Within PBEsol+D3(BJ), tetragonal CdLi$_{2}$S$_{4}$Sn in I$\bar{4}$2m is found to have a bulk modulus of 45 GPa.
rhombohedral uranyl chloride in R$\bar{3}$m was studied in SevenNet-l3i5+D3(BJ) (machine-learned potential), where its bulk modulus equals 38 GPa.
Within DFT (PBEsol), hexagonal CoMnP in P$\bar{6}$2m (constrained to the MnRhP lattice) is found to have a bulk modulus of 84 GPa.
cubic C$_{4}$TaTi$_{3}$ in Pm$\bar{3}$m was studied in DFT (PBEsol), where its bulk modulus equals 290 GPa.
Within PET-MAD-S 1.6 (machine-learned potential), Pd9AgBi2 in P4/mmm is found to have a bulk modulus of 136 GPa.
Within DFT-LDA, MgCdTe2 in P-4m2 is found to have a bulk modulus of 42 GPa.
Ir2NiSn in P4/mmm was studied in SevenNet-0 (machine-learned potential), where its bulk modulus equals 208 GPa.
Within HSE12s, hexagonal NiSb$_{2}$W in P6$_{3}$/mmc is found to have a bulk modulus of 149 GPa.
monoclinic Co$_{5}$Ta in C2/m was studied in DFT (PBEsol), where its bulk modulus equals 240 GPa.
Co3NiGe4 in C2/m was studied in r2SCAN meta-GGA, where its bulk modulus equals 164 GPa.
Within DFT (PBEsol), hexagonal Nb$_{4}$Ni$_{3}$ in P6/mmm is found to have a bulk modulus of 213 GPa.
Within PET-OMAD-S (machine-learned potential), monoclinic CdIn$_{4}$S$_{3}$ in P2/c is found to have a bulk modulus of 51 GPa.